Calculated properties

## YCrSi [P4/nmm]
SevenNet-l3i5 (machine-learned potential) results
remark: not the ground state
elastic modulus C$_{11}$: 121.9 GPa
elastic modulus C$_{12}$: 68.71 GPa
elastic modulus C$_{13}$: 79.30 GPa
elastic modulus C$_{33}$: 81.59 GPa
elastic modulus C$_{44}$: -83.32 GPa

## TaBiO5 [P4/n]
PBEsol results
remark: doubtful: the cell is unstable against strain in DFT
elastic modulus C$_{11}$: 29.27 GPa
elastic modulus C$_{12}$: 76.39 GPa
elastic modulus C$_{13}$: 39.97 GPa
elastic modulus C$_{33}$: 309.1 GPa
elastic modulus C$_{44}$: -24.79 GPa

## KNaCdS$_2$ [I$\bar{4}$m2]
PET-OMAD-S (machine-learned potential) results
elastic modulus C$_{11}$: 57.80 GPa
elastic modulus C$_{12}$: 10.24 GPa
elastic modulus C$_{13}$: 8.37 GPa
elastic modulus C$_{33}$: 38.76 GPa
elastic modulus C$_{44}$: -1.54 GPa

## Pb$_2$ZnSnTe$_4$ [R$\bar{3}$m]
MACE-MPA-0 (machine-learned potential) results
elastic modulus C$_{11}$: 40.22 GPa
elastic modulus C$_{12}$: 46.74 GPa
elastic modulus C$_{13}$: 32.15 GPa
elastic modulus C$_{33}$: 62.86 GPa
elastic modulus C$_{44}$: 13.06 GPa

## MgAg$_2$GeO$_4$ [I$\bar{4}$]
PBEsol results
remark: doubtful: the cell is unstable against strain in DFT
elastic modulus C$_{11}$: 94.70 GPa
elastic modulus C$_{12}$: 138.0 GPa
elastic modulus C$_{13}$: 92.83 GPa
elastic modulus C$_{33}$: 111.7 GPa
elastic modulus C$_{44}$: -21.76 GPa

## BaTiIrIn [F$\bar{4}$3m]
r2SCAN results
remark: doubtful: the cell is unstable against strain in DFT
elastic modulus C$_{11}$: 121.7 GPa
elastic modulus C$_{12}$: 77.95 GPa
elastic modulus C$_{44}$: -127.0 GPa

## AgAu₂In₂Pd [No. 115]
PET-OMat-S (machine-learned potential) results
elastic modulus C$_{11}$: 73.71 GPa
elastic modulus C$_{12}$: 83.23 GPa
elastic modulus C$_{13}$: 73.74 GPa
elastic modulus C$_{33}$: 93.73 GPa
elastic modulus C$_{44}$: 18.31 GPa

## NiV [Pm-3m]
PET-OMat-S (machine-learned potential) results
remark: doubtful: the cell is unstable against strain in DFT
elastic modulus C$_{11}$: 156.5 GPa
elastic modulus C$_{12}$: 193.7 GPa
elastic modulus C$_{44}$: 67.00 GPa